Computed values

DFT-PBEsol predicts that cubic indium arsenide (space group F4̄3m) (under a constant hydrostatic pressure of 8 GPa, in shear on (111) along [11-2], other stresses relaxed, stress and strain counted from the hydrostatic state) (remark: not checked against measurements) has an ideal shear strength (first peak of the true stress) of 1.90 GPa and an engineering shear strain at the peak stress of 21 %.